At the MS-B86bl level, ReNi7 (P-6m2) shows a reflectance at 589 nm of 69.02 %, a refractive index at 589 nm of 3.347, an extinction coefficient at 589 nm of 4.931, a refractive index at 193 nm of 1.557 and an extinction coefficient at 193 nm of 1.619. At the BEEF-vdW level, Fe5Al3 (Cmmm) (+0.75% uniaxial strain along [001]) (remark: doubtful) shows a reflectance at 589 nm of 58.59 %, a refractive index at 589 nm of 2.801, an extinction coefficient at 589 nm of 3.550, a refractive index at 193 nm of 1.905 and an extinction coefficient at 193 nm of 1.873. According to DFT-PBEsol, CoCrF6 (R-3) has a reflectance at 589 nm of 8.898 %, a refractive index at 589 nm of 1.317, an extinction coefficient at 589 nm of 0.643, a refractive index at 193 nm of 1.542 and an extinction coefficient at 193 nm of 0.501. At the DFT-PBEsol level, In3LaAs2 (P-3m1) (fixed Li3LaAs2 cell) shows a reflectance at 589 nm of 72.97 %, a refractive index at 589 nm of 2.558, an extinction coefficient at 589 nm of 5.020, a refractive index at 193 nm of 0.811 and an extinction coefficient at 193 nm of 2.316. At the r2SCAN+rVV10 level, TiSnPtSe6 (P3m1) (+1% uniaxial deformation along [1-100]) shows a reflectance at 589 nm of 44.69 %, a refractive index at 589 nm of 3.744, an extinction coefficient at 589 nm of 2.137, a refractive index at 193 nm of 2.279 and an extinction coefficient at 193 nm of 2.049. According to r2SCAN+D3(BJ), In2GaTe2S (P4mm) (under 3 GPa) has a reflectance at 589 nm of 35.29 %, a refractive index at 589 nm of 2.847, an extinction coefficient at 589 nm of 1.673, a refractive index at 193 nm of 1.279 and an extinction coefficient at 193 nm of 2.280. At the DFT-r2SCAN level, TaW5Mo4 (P4/mmm) (+1.5% equibiaxial strain in (001)) shows a reflectance at 589 nm of 57.65 %, a refractive index at 589 nm of 3.758, an extinction coefficient at 589 nm of 3.586, a refractive index at 193 nm of 1.178 and an extinction coefficient at 193 nm of 3.276. At the DFT-r2SCAN level, Sb2Te3 (R-3c) shows a reflectance at 589 nm of 66.32 %, a refractive index at 589 nm of 4.159, an extinction coefficient at 589 nm of 4.772, a refractive index at 193 nm of 1.025 and an extinction coefficient at 193 nm of 1.610. Experiment gives Sb2Te3 (trigonal, R-3m) a refractive index of 9. At the DFT-r2SCAN level, Ta4Mo3 (I4/mmm) (-2% uniaxial deformation along [100]) shows a reflectance at 589 nm of 53.98 %, a refractive index at 589 nm of 3.346, an extinction coefficient at 589 nm of 3.193, a refractive index at 193 nm of 1.230 and an extinction coefficient at 193 nm of 3.351. At the SG4 level, Sc2Ge2O5 (P-3m1) shows a reflectance at 589 nm of 25.28 %, a refractive index at 589 nm of 2.959, an extinction coefficient at 589 nm of 0.409, a refractive index at 193 nm of 1.995 and an extinction coefficient at 193 nm of 1.944. At the DFT-PBEsol level, Nb5Mo3 (P4/mmm) shows a reflectance at 589 nm of 58.32 %, a refractive index at 193 nm of 0.932 and an extinction coefficient at 193 nm of 2.905. According to r2SCAN+rVV10, AlB3N3As (P-6m2) has a reflectance at 589 nm of 24.65 %, a refractive index at 589 nm of 2.959, an extinction coefficient at 589 nm of 0.181, a refractive index at 193 nm of 2.828 and an extinction coefficient at 193 nm of 1.028. At the DFT-PBEsol level, SnGeIn4Se8 (R3m) shows a reflectance at 589 nm of 31.72 %, a refractive index at 589 nm of 3.224, an extinction coefficient at 589 nm of 1.022, a refractive index at 193 nm of 1.148 and an extinction coefficient at 193 nm of 2.156. At the rSCAN level, V5Ir (Cmmm) shows a reflectance at 589 nm of 62.05 %, a refractive index at 589 nm of 3.406, an extinction coefficient at 589 nm of 4.061, a refractive index at 193 nm of 1.016 and an extinction coefficient at 193 nm of 2.533. At the DFT-r2SCAN level, Sr2Ir (I4/mcm) shows a reflectance at 589 nm of 45.79 %, a refractive index at 589 nm of 2.280, an extinction coefficient at 589 nm of 2.463, a refractive index at 193 nm of 1.087 and an extinction coefficient at 193 nm of 1.069. According to DFT-r2SCAN, Hg5S4Te (I-4) has a reflectance at 589 nm of 30.43 %, a refractive index at 589 nm of 3.240, an extinction coefficient at 589 nm of 0.807, a refractive index at 193 nm of 1.938 and an extinction coefficient at 193 nm of 1.361. At the DFT-PBEsol level, InGaAl8As4Bi6 (Pm) shows a reflectance at 589 nm of 42.72 %, a refractive index at 589 nm of 4.239, an extinction coefficient at 589 nm of 1.468, a refractive index at 193 nm of 0.823 and an extinction coefficient at 193 nm of 2.181. According to r2SCAN+D3(BJ), GaAlNBi (Pmn21) (fixed GaAlNSb cell) has a reflectance at 589 nm of 53.82 %, a refractive index at 589 nm of 2.759, an extinction coefficient at 589 nm of 3.126, a refractive index at 193 nm of 1.325 and an extinction coefficient at 193 nm of 1.843. According to DFT-r2SCAN, Mg6Rh2Pt (P-3m1) has a reflectance at 589 nm of 55.31 %, a refractive index at 589 nm of 2.211, an extinction coefficient at 589 nm of 3.079 and an extinction coefficient at 193 nm of 1.626. According to DFT-PBEsol, UAu2Si2 (I4/mmm) has a reflectance at 589 nm of 53.50 %, a refractive index at 589 nm of 3.652, an extinction coefficient at 589 nm of 3.127, a refractive index at 193 nm of 1.524 and an extinction coefficient at 193 nm of 2.325. At the M05 level, MgZn5S6 (C222) (-2% uniaxial deformation along [001]) shows a reflectance at 589 nm of 13.74 %, a refractive index at 589 nm of 2.178, an extinction coefficient at 589 nm of 0.000, a refractive index at 193 nm of 3.045 and an extinction coefficient at 193 nm of 0.696. According to DFT-PBEsol, Sr3TiFe2O9 (P4/mmm) (uniaxially strained by +1.6% along [110], zero transverse strain) has a reflectance at 589 nm of 35.80 %, a refractive index at 589 nm of 2.351, an extinction coefficient at 589 nm of 1.849, a refractive index at 193 nm of 1.569 and an extinction coefficient at 193 nm of 0.531. At the DFT-r2SCAN level, Ti4AlC2N3 (R3m) shows a reflectance at 589 nm of 23.84 %, a refractive index at 589 nm of 2.387, an extinction coefficient at 589 nm of 1.032, a refractive index at 193 nm of 2.118 and an extinction coefficient at 193 nm of 1.958. At the DFT-r2SCAN level, InGa3NSb3 (P3m1) shows a reflectance at 589 nm of 35.83 %, a refractive index at 589 nm of 3.832, an extinction coefficient at 589 nm of 0.735, a refractive index at 193 nm of 1.118 and an extinction coefficient at 193 nm of 2.306.